Task: estimate the HSE result for In4Ta3NbO16 in C2 (remark: doubtful: it includes the strain energy of another functional's geometry).
Answer: energy of mixing from InTaO4 and InNbO4 in the C2 structure 0.031 meV/atom